Calculated properties

Y₃Al in Pm-3m, No. 221; PET-OMAD-S (machine-learned potential); polycrystalline longitudinal sound velocity: 4.583 km/s; aggregate shear-wave velocity VS: 2.812 km/s; Debye temperature from elastic constants: 311.2 K
SrPb₅Si₂Cl₄ in C2/m, No. 12; DFT-HSE06; mean atomic volume: 32.2 A^3/atom